DFT results

non-crystalline Si3N4 with 4.3 surface NH2 and 4.3 surface NH per square nanometer, reaction C5H7O2* + H2O → Hacac + OH* at a full inhibitor layer of acetylacetone (enol) (bound by Hacac + NH2* → C5H7O2* + NH3; 3.4 per nm²), 1.16 nm² cell, gas at 10 Pa | transition-state theory on r2SCAN+rVV10 (remark: this method missed its lab check on layers' densities and losses; its edge-sharing tetrahedra may be unusually reactive; one patch of a glass that a learned potential made; the slab has a lower form) | k_B T² d ln k_des/dT for the gaseous product at 250 °C: 0.54 eV | log10 of the pre-exponential of the product desorption step in s⁻¹ at 250 °C: 17.8 | common logarithm of k_des in s⁻¹ for the volatile product at 250 °C: 12.6
amorphous SiO2 with 4.1 OH per nm², reaction OH* + Si(OH)(OtBu)3 → C12H27O4Si* + H2O (Si(OH)(OtBu)3 = tris(tert-butoxy)(hydroxy)silane), 1.45 nm² cell, gas at 10 Pa | transition-state theory on HSE06-D3(BJ)//r2SCAN+rVV10 (remark: not checked against measurements; one patch of a glass that a learned potential made; the slab has a lower form; with estimated vibrations) | k_B T² d ln k_des/dT for the gaseous product at 250 °C: 0.61 eV | common logarithm of k_des in s⁻¹ for the volatile product at 250 °C: 6.3
amorphous HfO2 with 6.7 OH per nm², reaction O-H* + Hf(MeCp)2Me(OMe) → O-Hf(MeCp)2Me* + MeOH (Hf(MeCp)2Me(OMe) = methoxo(methyl)bis(methylcyclopentadienyl)hafnium), 1.19 nm² cell, gas at 10 Pa | transition-state theory on r2SCAN+rVV10 (remark: not checked against measurements; one patch of a glass that a learned potential made) | k_B T² d ln k_des/dT for the gaseous product at 250 °C: 0.55 eV | log10 of the pre-exponential of the product desorption step in s⁻¹ at 250 °C: 15.7 | common logarithm of k_des in s⁻¹ for the volatile product at 250 °C: 10.4